When Na2S4O6·2H2O (space group C2) is calculated with r²SCAN, the average volume per atom is 13.3 Å³ per atom.